First-principles data

Compound; Symmetry; Case; Theory; Density of states within about 0.2 eV of the Fermi level [states/eV per atom]
InGaBSb3; Imm2; (100) surface, 6.2 Å film; r2SCAN; 0.189